First-principles data

Cl2 F5 K3 Ni2 (I4/mmm, no. 139) was studied in r²SCAN, where its enthalpy of formation equals -2.41 eV atom⁻¹.
Rb3(OH)3·2H2O (Pm, no. 6) was studied in r2SCAN+rVV10, from the elastic constants, where its polycrystalline longitudinal sound velocity equals 3.38 km s⁻¹, its shear-wave speed in the polycrystal equals 1.74 km s⁻¹ and its Debye temperature θ_D calculated from elastic constants equals 244 K.
Within r2SCAN+rVV10, Al1 Ge1 Se1 (P6_3mc, no. 186) is found to have an atomic volume of 24.2 Å³ per atom.
Within r²SCAN, Li2SnTeO6 (Pnn2) is found to have a D_calc of 5.41 g/cm3, an E_hull (compound itself excluded from the hull) of -10 meV/atom and an atomisation energy per atom of 4.32 eV atom⁻¹.
CuZnP2O7 (C2) was studied in r²SCAN, where its calculated minimum vertical gap between the valence and conduction bands equals 1.51 eV.
intermetallic Cr4PtCuAu2 (P4/mmm, no. 123) was studied in PBE, where its D_calc equals 12.10 g/cm3, its E_hull (compound itself excluded from the hull) equals 92 meV/atom, its atomisation energy per atom equals 3.96 eV atom⁻¹ and its DOS(E_F) equals 0.48 per eV per atom.
Within r2SCAN0, RbLi4F5 (I-4) is found to have a magnetization M of 0.00 μ_B/atom.
lanthanum gold antimonide (LaAu4Sb2) (R-3m, no. 166) was studied in r²SCAN, where its magnetization M equals 0.00 μ_B/atom.
intermetallic Lu3Pt4Al7 (Immm, no. 71) was studied in r²SCAN, where its atomic volume equals 17.8 Å³ per atom.
sodium nickel fluoride (Na5Ni3F18) (C2, no. 5) was studied in HSE06, where its magnetization M equals 0.04 μ_B/atom.
Within r²SCAN, CuCo2S3 (C2221) is found to have a magnetization M of 0.00 μ_B/atom.
H6 S1 Si2 (Pnn2, no. 34) was studied in r2SCAN+D4, where its enthalpy of formation equals -0.14 eV atom⁻¹.
strontium aluminum thorium oxide (SrAl2ThO6) (I4/mmm, no. 139) was studied in PBEsol, where its magnetization M equals 0.00 μ_B/atom.
Within HSE06, Ag4BeF4 (F-43m) is found to have a calculated minimum vertical gap between the valence and conduction bands of 3.07 eV and a D_calc of 5.06 g/cm3.
rubidium palladium germanide (RbPd2Ge2) (I4/mmm, no. 139) was studied in r²SCAN, where its enthalpy of formation equals -0.36 eV atom⁻¹.
Within r²SCAN, intermetallic ScNiGa (Pnma, no. 62) is found to have a magnetization M of 0.00 μ_B/atom.
Li2CuSb (F-43m) was studied in the RPA on formation and cohesion (on PBEsol's orbitals), where its energy of formation from the elements within the RPA equals -0.51 eV atom⁻¹ and its E_coh (RPA) equals 2.72 eV atom⁻¹.
As2 O3 Se2 Sr2 (C2/c, no. 15) was studied in r²SCAN, where its enthalpy of formation equals -1.81 eV atom⁻¹.
Within r²SCAN, intermetallic CaNi4In (F-43m, no. 216) is found to have a D_calc of 7.61 g/cm3, an E_hull (compound itself excluded from the hull) of 22 meV/atom, an atomisation energy per atom of 4.02 eV atom⁻¹ and a DOS(E_F) of 0.59 per eV per atom.
Within r²SCAN, Mo2FeBe3 (P63/mmc) is found to have a maximum local magnetic moment of 2.25 Bohr magnetons, a volume magnetization μ_0M of 0.00 T, a magnitude of the spin polarisation of the Fermi-level density of states of 0.0 % and an energy of the lowest non-ferromagnetic order relative to the ferromagnetic state of -58 meV per magnetic atom.
Within r²SCAN, manganese iron cobalt silicide (Mn4FeCo7Si4) (P-43m, no. 215) is found to have a magnetization M of 1.19 μ_B/atom.
Na4ICl3 (Cmcm) was studied in PBE, where its D_calc equals 2.15 g/cm3 and its atomisation energy per atom equals 2.89 eV atom⁻¹.
S2 Se1 Zr1 (Pm, no. 6) was studied in HSE06, where its calculated energy band gap equals 1.32 eV.
copper(II) chromate (CuCrO4) (P4/nmm, no. 129) was studied in r2SCAN+U, where its D_calc equals 3.15 g/cm3.
Within PBE force theorem, Monte Carlo, chromium titanium oxide (CrTiO3) (R3c, no. 161) (transition: Curie) is found to have a T_C (magnetic force theorem) of 457 K.
cesium barium bromide (CsBa2Br5) (I4/mcm, no. 140) was studied in a fit to the RPA's screening (on r2SCAN's bands), where its screening wavenumber equals 1.21 Å⁻¹.
intermetallic FeCo2Be (P4/mmm, no. 123) was studied in r²SCAN, where its D_calc equals 7.46 g/cm3, its E_hull (compound itself excluded from the hull) equals 44 meV/atom, its atomisation energy per atom equals 4.63 eV atom⁻¹ and its DOS(E_F) equals 0.39 per eV per atom.
Within r2SCAN+U, monoclinic lithium metavanadate is found to have an enthalpy of formation of -2.41 eV atom⁻¹.
Within HSE06, Cl2 H1 Lu1 O1 (P2_1/m, no. 11) is found to have a calculated energy band gap of 6.22 eV.
tetrahedral lithium iron(III) oxide was studied in PBE, where its D_calc equals 3.52 g/cm3, its E_hull (compound itself excluded from the hull) equals -97 meV/atom and its atomisation energy per atom equals 4.86 eV atom⁻¹. When LiFeO2 (cubic, Fm-3m) is measured, the density is 4.368 g/cm³ (single crystal).
Within PBE, CuPtO3 (Cmmm) is found to have a D_calc of 8.67 g/cm3, an E_hull (compound itself excluded from the hull) of 71 meV/atom, an atomisation energy per atom of 4.13 eV atom⁻¹ and a DOS(E_F) of 0.58 per eV per atom.
intermetallic K2Pt (Fm-3m, no. 225) was studied in r2SCAN+rVV10, where its D_calc equals 4.35 g/cm3 and its atomisation energy per atom equals 2.61 eV atom⁻¹.